{"formula": "bcc Mo Σ3(110) twist GB with Ti solute", "case": "on Mo sites, solute coverage 1.19 atoms/nm²", "xc": "LAK + Landauer transport", "remark": "the same calculation in r2SCAN missed its lab check on pure metals' clean boundaries; the solute hardly binds there; the solute's site lies off the boundary plane; may not be converged", "impurity-induced excess boundary resistance (resistance × area) [fΩ m²]": 0.065, "area-specific resistance [fΩ m²]": 0.857, "average electron reflection coefficient [%]": 48.8, "G/A (Landauer) [×10¹⁵ S/m²]": 0.5696}
{"formula": "Al at the Σ5 (210)[001] symmetric tilt grain boundary in fcc Cu", "case": "substituting for Cu, 3.5 solute atoms per nm²", "xc": "PBEsol + Landauer transport", "remark": "the same calculation in r2SCAN missed its lab check on pure metals' clean boundaries; may not be converged", "impurity-induced excess boundary resistance (resistance × area) [fΩ m²]": 0.016, "area-specific resistance [fΩ m²]": 0.155, "average electron reflection coefficient [%]": 15.2, "G/A (Landauer) [×10¹⁵ S/m²]": 0.9831}
{"formula": "H solute at the (10-11)[1-210] STGB in hcp Ru", "case": "interstitial solute, 7.6×10¹⁴ atoms/cm²", "xc": "LAK + Landauer transport", "remark": "the same calculation in r2SCAN missed its lab check on pure metals' clean boundaries", "impurity-induced excess boundary resistance (resistance × area) [fΩ m²]": 0.078, "area-specific resistance [fΩ m²]": 0.365, "average electron reflection coefficient [%]": 37.3, "G/A (Landauer) [×10¹⁵ S/m²]": 1.021}
{"formula": "CsCl-type RuAl Σ3 (112)[1-10] symmetric tilt boundary with Cl replacing Ru", "case": "with 1.15 solute atoms per square nanometre", "xc": "r²SCAN + Landauer transport", "remark": "this method missed its lab check on pure metals' clean boundaries; may not be converged", "impurity-induced excess boundary resistance (resistance × area) [fΩ m²]": 0.35, "area-specific resistance [fΩ m²]": 1.01, "average electron reflection coefficient [%]": 57.8, "G/A (Landauer) [×10¹⁵ S/m²]": 0.5747}